r²SCAN run on Mg2FeNb2O8 (space group C2/c) finished: volume per atom = 11.1 A^3/atom
r²SCAN run on kappa-phase FeHf9Mo4 finished: density ρ = 12.45 g/cm3, energy above the lowest-energy combination of other phases = 13 meV atom⁻¹, E_coh per atom = 6.12 eV/atom, total DOS at the Fermi energy = 0.98 per eV per atom
r²SCAN run on Lu2O6U (space group Immm) finished: enthalpy of formation = -3.69 eV/atom
r²SCAN run on LaPd2 (space group Pnma), nonmagnetic calculation finished: enthalpy of formation = -0.80 eV/atom